Computed values

Task: estimate the vdW-DF2 result for COS adsorbed on bare Ru(0001) (coverage 0.99 per nm², intact) (remark: at best metastable, as a reacted form is lower in r2SCAN+rVV10).
Answer: shortest interfacial S-Ru bond, adsorbate S to substrate Ru 2.65 Å